{"compound": "La₃Tl₃SeS₂Te₃", "space_group": "#8", "method": "DFT (PBEsol)", "ΔHf [eV/atom]": -1.28}